Calculated properties

We ran rev-vdW-DF2 on the transition state for diffusion of H into the N-terminated ε-TaN(10-11) surface (9.5 hydrogen atoms per square nanometre adsorbed (8 per cell), the most weakly bound one between its most stable site up to 2.15 Å deep and its most stable site 2.15 to 4.3 Å deep, the others staying on the surface) and found that its max. host atom displacement (combined effect of all H in the cell) is 0.14 angstrom and its E_strain of the host lattice (whole cell, due to all H atoms) is 0.89 eV.
When the reaction Al(CH3)* → Al* + CH3* on Al/Cu-terminated θ-CuAl2(101) is calculated with rev-vdW-DF2, the d(Al–C) at the transition state for the bond being cleaved is 2.40 angstrom, the magnitude of the TS imaginary frequency with the slab atoms held fixed is 129 cm⁻¹, the net QTAIM charge on the adsorbate in the transition state is -0.30 e and the ΔZPE‡ (forward) is -0.02 eV.
When an In atom (with a share of the trapped electrons; neighbours O at 2.13, 2.29 and 2.35 Å; nearest metal Zn at 2.95 Å; 1.5 Å from the defect) at an O vacancy (charge 0; the missing O was bonded to 2 In and 2 Zn; nearest metals In at 1.5 Å, Zn at 2.0 Å, In at 2.5 Å, Zn at 2.5 Å and Zn at 3.3 Å) in amorphous In-Zn oxide (In:Zn = 1:5) is calculated with r2SCAN ΔSCF (remark: not checked against measurements; a learned potential made the glass; includes a lasting rearrangement of the glass), the ΔE_B(In 3d) with respect to the pristine-film In average is -0.06 eV.
When the band of the bend of OH bonded to Si (mixed with the Si-O stretch of OH bonded to Si; motion of the slab's own bonds; the lower in wavenumber of 2 such; 2 modes per cell) at the reacting site after the step O-SiMe3* + MoO2Cl2 → O-MoO2Cl* + SiMe3Cl (earlier: SiMe3(NMe2) binds at O-H and loses NMe2 as HNMe2) on α-cristobalite SiO2(101) with 4.9 single silanols per nm² (1.6 nm² cell) is calculated with rev-vdW-DF2 (remark: such values missed their lab check in r2SCAN+rVV10; the product may have lower forms; less sure, as it couples to atoms that were held), the harmonic band position averaged over modes with intensities as weights is 845 cm⁻¹.
We ran r2SCAN ΔSCF on an O atom (neighbours Ga at 1.84 Å (which has 4 O), Zn at 1.88 Å (4 O), Zn at 1.91 Å (4 O)) in non-crystalline Ga-Zn oxide of metal composition Ga:Zn = 1:5 (sample 4, generated by quenching, no defect introduced) (remark: not checked against measurements; a learned potential made the glass) and found that its ΔE_B(O 1s) with respect to the pristine-film O average is 0.05 eV.
We ran HISS on an O dangling bond (backed by one Si) with added CH3 near the interface of SiO2 on Si(001) (model 2) (3.8 Å deep in a-SiO2, measured from interface 2) (remark: one site in one model; its depth differs with its charge; the site was built around H, so may be tight; a lower structure may be missing; not checked against measurements) and found that its E_b(CH3) relative to the isolated CH3 radical, E_b > 0 if bound, E_F = E_V of Si is 3.42 eV, its binding energy relative to an isolated CH3 radical (positive if bound), E_F at the middle of the Si gap is 2.72 eV and its CH3-radical binding energy, positive if bound, Fermi level at the conduction-band bottom of Si is 2.01 eV.
When Cl interstitial in 2:3:1 (In:Ga:Zn) amorphous In-Ga-Zn oxide (mean across sites, E_F at CBM, reservoir ½Cl2) is calculated with HSE06 (relaxed in HSE06) (remark: a learned potential made the glass; not checked against measurements), the formation energy in charge state -1 is -0.72 eV.
When a Cl atom (bonded to Mg of the surface) of the adsorbed product of the step TiCl4 → TiCl3* + Cl* on clean MgO(100) surface (coverage = 0.71/nm2) is calculated with r2SCAN on r2SCAN+rVV10 geometries (remark: the product may have lower forms), the ground-state Bader charge of Cl is -0.86 e, the final-state Bader charge of Cl, including the core-hole charge is 0.01 e and the screening electrons gained by the adsorbate with the core hole (Bader count, which overstates charge transfer) is 0.12.
We ran optB88-vdW on rev-vdW-DF2 geometries on an ordered monolayer of the carboxylic acid C8H8O2 (R-COOH → RCOO* + ½ H2, R = benzyl) on bare Pt(111) substrate (remark: not checked against measurements; a small difference, which magnifies errors) and found that its differential reaction energy per molecule from 3.75 to 4.28 molecules/nm² (negative = favorable) is 0.3 eV and its differential reaction energy per molecule from 4.28 to 5.00 molecules/nm² (negative = favorable) is 0.0 eV.
We ran hybrid DFT (HSE06) on a B–S defect pair (B(Si)–S(Si)) in silicon-I (lowest-energy configuration for each charge state) and found that its ΔE_f (q = 0) at a hydrostatic volume change ΔV/V_0 = -1.5% is -122 meV, its ΔE_f (q = 0) at a hydrostatic volume change ΔV/V_0 = +1.5% is 112 meV, its strain-induced change in formation energy of the defect in charge state 0, most favourable orientation, (001) biaxial strain of -2% is -238 meV, its strain-induced change in formation energy of the defect in charge state 0, most favourable orientation, (001) biaxial strain of +2% is 155 meV, its E_form(ε = -1%) − E_form(ε = 0), uniaxial σ ∥ [110], q = 0, lowest-energy orientation is -97 meV and its E_form(ε = +1%) − E_form(ε = 0), uniaxial σ ∥ [110], q = 0, lowest-energy orientation is -9 meV.
We ran DFT (r2SCAN) on substitutional Y on the Rh site in orthorhombic rhodium silicide (Pnma) (remark: not checked against measurements; may not be converged with the cell's size) and found that its Y impurity formation energy, referenced to bulk Y and bulk Rh is 2.77 eV.
When the gas-phase proton-transfer reaction Hf(CH3O)3F + HF → Hf(CH3O)2F2 + CH3OH is calculated with collision theory for hard spheres 5 Å across (remark: not checked against measurements; no saddle was found, and the real rate may be far lower), the common logarithm of an upper bound on the second-order rate coefficient in cm³ molecule⁻¹ s⁻¹ at 100 °C in the infinite-pressure limit is -9.3, the common logarithm of an upper bound on the second-order rate coefficient in cm³ molecule⁻¹ s⁻¹ at 200 °C in the infinite-pressure limit is -9.2, the common logarithm of an upper bound on the second-order rate coefficient in cm³ molecule⁻¹ s⁻¹ at 300 °C in the infinite-pressure limit is -9.2 and the common logarithm of an upper bound on the second-order rate coefficient in cm³ molecule⁻¹ s⁻¹ at 400 °C in the infinite-pressure limit is -9.2.
When Mg on Si's site in ZrSiO4 (I41/amd) (in the growth that favours it most, with chemical potentials relative to the elements of -5.03 eV for Mg and -7.11 eV for Si) is calculated with r2SCAN with HSE06 band edges + a polaron self-interaction correction (remark: not converged with the cell's size; not checked against measurements), the formation energy in the -1 charge state with the Fermi level at the valence band maximum is 6.44 eV.
We ran hybrid DFT (HSE06) on Y on Zr's site in HfZrO4 (Pc) (polar orthorhombic phase, Hf and Zr in alternate (001) planes, charge +1, spin 1, about C1 symmetry, nucleus: O with 2 Zr at 2.07 to 2.15 Å and 1 Hf at 2.16 Å, 2.58 Å from the atom with the most spin) (remark: a lower, rearranged state exists) and found that its ¹⁷O A-tensor eigenvalue of smallest magnitude is -0.56 MHz, its principal component of A(¹⁷O) with the second-largest magnitude is 1.44 MHz, its largest-magnitude principal value of the ¹⁷O hyperfine tensor is -19.0 MHz and its core-polarisation term of the isotropic ¹⁷O HFCC is 6.17 MHz.
When ZnTe (F-43m) with N on 3.12% of the Te sites (5.6×10²⁰ cm⁻³) (periodic array of neutral dopants, at the undoped r2SCAN+rVV10 lattice, no spin-orbit coupling) is calculated with DFT (r2SCAN) (remark: not checked against measurements), the band velocity renormalization v/v_undoped at the Fermi surface (corrected for Brillouin-zone folding) is 0.95, the Fermi-surface spectral weight of the unfolded band is 90 %, the N contribution to the band at the Fermi level is 1.0 % and the replaced-atom character of the undoped band at the Fermi surface is 2.6 %.
We ran HISS on a Si dangling bond (backed by three O) with added SH near the interface of SiO2 on Si0.75Ge0.25(001) strained to Si (3.6 Å deep in a-SiO2, measured from interface 2) (remark: one site in one model; the site was built around H, so may be tight; a lower structure may be missing; its depth differs with its charge; not checked against measurements) and found that its passivation reaction energy (negative if exothermic) exchanging atoms with orthorhombic S8 and H2 molecules (Fermi level at mid-gap of Si0.75Ge0.25) is -2.77 eV and its reaction energy of passivation by H2S with 1/2 H2 released (negative if exothermic), E_F at mid-gap of Si0.75Ge0.25 is -2.28 eV.
When an intermediate of the gas-phase ligand exchange Ni(EtCp)2 + AlCl3 → Ni(EtCp)Cl + Al(EtCp)Cl2 (triplet, with both the old and the new bonds) is calculated with r2SCAN-D4//ωB97X-D3(BJ) (remark: not checked against measurements), the enthalpy minus the summed enthalpies of the isolated reactants, all at 298 K is -68.1 kJ/mol.
When a near-interface N dangling bond back-bonded to two Si and one Ga for Si3N4 on polar GaN faces (interface 1 between GaN (Ga face, (0001)) and amorphous Si3N4, 1.3 Å into the Si3N4) is calculated with TASK (remark: one site in one model; one charge is only metastable; the glass itself may hold the carrier; the carrier is trapped on other atoms nearby; the same calculation in HSE06 missed its lab check), the thermodynamic charge-state transition energy (0/-1) from the valence band top of GaN is 0.44 eV.
We ran r2SCAN-D4//ωB97X-D3(BJ) on the gas-phase reaction Rh(Me-amd)(CO)2 + PH3 → Rh(PH2)(CO)2 + HMe-amd (HMe-amd: N,N'-dimethylacetamidine, Me-amd: N,N'-dimethylacetamidinate) (remark: the same calculation in ωB97M-V missed its lab check on transition metals' reaction enthalpies) and found that its enthalpy of reaction at 298 K is 88.9 kJ/mol.
We ran HSE06-D3//r2SCAN+rVV10 on SiH(NMe2)3 adsorbed on bare InP(110) (coverage 0.68 per nm², intact) (remark: the same calculation in r2SCAN+rVV10 missed its lab check) and found that its adsorption energy E_ads (negative = exothermic) is -1.29 eV.
When Be-doped layered hexagonal ZnO (8.33% of cation sites, layers held flat) (ε_xx = ε_yy = -3% referred to the wurtzite phase's (0001) plane, one SQS realization, Zn44Be4O48) is calculated with DFT (r2SCAN) (remark: not checked against measurements), the lattice constant a is 3.092 angstrom and the c-axis lattice constant is 5.712 angstrom.
We ran r2SCAN+rVV10//rev-vdW-DF2 on the reaction MoO2(acac)2* → MoO2(CH3C(O)CHC(CH2)O)(acac)* + H* on Mo(321) precovered with 9.0 NH per nm² (1.67 nm² cell, acac: acetylacetonate) (remark: the same calculation in rev-vdW-DF2 missed its lab check on clean surfaces' barriers; the layer rearranges into a higher form than its reference, and a lower one may exist; the search may have missed a lower arrangement of the layer) and found that its forward barrier E_a,fwd, referenced to the adsorbed reactant is 0.62 eV and its E_a,app (from the gas-phase reactant) is -3.78 eV.
When a shorted capacitor of polar (Pca21) Hf0.5Zr0.5O2 (001) on Ti-ended TiN(111) and under Ta(110) (8 cation planes thick, ordered alloy, rock-salt TiN and bcc Ta strained to fit the film, abrupt single-domain model, polarization counted from cubic fluorite, polarized away from the top interface) is calculated with r2SCAN+rVV10 (remark: not checked against measurements; the film became distorted at an interface), the out-of-plane polarization ratio P_mid-film/P_bulk is 89 %.
We ran B3LYP-D4/C-PCM on the first intermediate in the aqueous cleavage of the Zr-O bond of Zr(OSiH3)2(OH)-OSiH3 (a cluster model of a silicate of Zr) by HF2⁻ (3 further explicit waters, etchant at 1 mol/L, a path on which the metal first binds the new group; at this point: with the bond whole and a new group other than water on the metal) and found that its zirconium–oxygen separation along the bond to the leaving group is 2.008 angstrom, its new Zr–F bond length is 2.026 angstrom and its angle subtended at the central atom by the added group and the leaving group is 95 °.
When a surface Ga atom (bonded to 3 N, and to As of the adsorbate; 0.1 Å below the adsorbate-free surface's top heavy atom) beside intact adsorbed AsH3 on clean GaN(10-10) surface (coverage = 1.01/nm2) is calculated with HSE06 ΔSCF on r2SCAN+rVV10 geometries (remark: its lab check passed, but had no case like this), the Ga 2p3/2 binding energy shift relative to the substrate peak is 0.46 eV.
We ran RPBE//r2SCAN+rVV10 on the etch step (*Sb)2(*SbCl)GaCl → the surface without it + GaCl(g) (GaCl leaving; once the site has reacted with 1 Cl2) on clean GaSb(110) surface (1.58 nm² supercell) (remark: not checked against measurements; it's only for a move to another site) and found that its E_rxn to the adsorbed product state is 0.46 eV.
We ran r2SCAN+rVV10 on rescaled rev-vdW-DF2 geometries on interstitial N in the subsurface of Al-terminated NiAl(100) (least tightly bound of 3 adsorbed N per cell (4.5 per nm²), incorporated at its most favorable site up to 2.15 Å into the slab, with the others kept on the surface) (remark: the same calculation in rev-vdW-DF2 missed its lab check on pure metals) and found that its relative energy vs. surface N is 2.09 eV.
When SiH(NMe2)3 adsorbed on fluorinated bixbyite In2O3(111), with 3.4 bridging F per nm² (coverage 0.56 per nm², reacted: split into SiC6H18N3F (with F from the surface, unbound) and H (on O), 1 Si-H bond opened) is calculated with r2SCAN+rVV10 (remark: not checked against measurements; electrons probably enter the slab's conduction band, so it's sensitive to the cell and method; other products may be lower), the energy change on reactive adsorption of the gas-phase molecule (negative if exothermic) is -2.09 eV.
When a Hf–Hf defect pair (Hf(Al)–Hf(Al)) in wurtzite aluminum nitride (P63mc) (charge 0, spin 1, about Cs symmetry, nucleus: N with 2 Al at 1.80 to 1.85 Å and 2 Hf at 2.06 Å, 2.06 Å from the atom with the most spin) is calculated with hybrid DFT (HSE06) (remark: the ground state is unsure), the a_iso(¹⁴N) is 0.54 MHz, the ¹⁴N dipolar HFCC A_dip (A∥ = A_iso + 2A_dip) is 1.13 MHz, the ¹⁴N nuclear quadrupole coupling constant is 0.56 MHz, the η_EFG is 0.37, the spin-up minus spin-down electron count in the atom's Voronoi cell is 0.120 electrons and the atomic s spin population ρ_s (PAW sphere) is 0.001 electrons.
We ran RPBE ΔSCF on r2SCAN+rVV10 geometries on a C atom (in C8H23N2Si; bonded to 2 H, N and C; C-N 1.46 Å, C-C 1.52 Å; one of 2 alike) of reacted SiH2(NEt2)2 (turned into C8H23N2Si (with H from the slab, on Ru)) on Ru(0001) with one fcc-bound H atom per top-layer Ru atom (coverage = 0.63/nm2) (remark: not checked against measurements; other products may be lower; the hole is probably overscreened in this small cell) and found that its core-level C 1s binding-energy shift (relative to C bonded to 2 H, N and C in gaseous SiH2(NEt2)2, after adding the adsorbate-free surface's work function) is -0.30 eV.
When boron diffusion from below toward the Rh(110) surface (1.6 B/nm², subsurface (≤ 2.15 Å deep) → surface, most stable site of each) is calculated with r2SCAN+rVV10 + harmonic transition-state theory on rescaled rev-vdW-DF2 geometries and vibrations (remark: not checked against measurements; a host atom moved far off its site), the common logarithm of the first-order rate constant (s⁻¹) at 200 °C is 11.2, the common logarithm of the first-order rate constant (s⁻¹) at 300 °C is 11.5 and the common logarithm of the first-order rate constant (s⁻¹) at 400 °C is 11.7.
We ran r2SCAN ΔSCF on r2SCAN+rVV10 geometries on a surface Ir atom (bonded to H and 9 Ir; 1.2 Å below the adsorbate-free surface's top heavy atom) beside intact adsorbed AlH3(NMe3) on Ir(111), with a quarter layer of O in fcc hollows (2×2) (coverage 0.98 per nm²) (remark: its lab check passed, but had no case like this; at best metastable, as a reacted form is lower) and found that its Ir 4f7/2 core-level binding energy relative to E_F (calibrated against one experimental peak) is 60.18 eV, its Ir 4f7/2 binding energy shift relative to the substrate peak is -0.62 eV, its initial-state contribution to the Ir 4f7/2 core-level shift relative to the substrate peak is -0.62 eV and its final-state (screening) contribution to the Ir 4f7/2 binding energy shift from the substrate line is 0.00 eV.